DFT results

We ran GGA-PBEsol on a (100) thin film of NiCo$_4$Fe$_2$ (about 10 Å thick (on the ordered crystal's own axes), with Ir for the outermost Co) and found that its electronic density of states near the Fermi level (within about 0.2 eV) is 1.117 states/eV per atom, its spin polarisation of the electronic states near the Fermi level is -39.92 % and its max. atomic spin moment m$_s$ is 2.611 μB.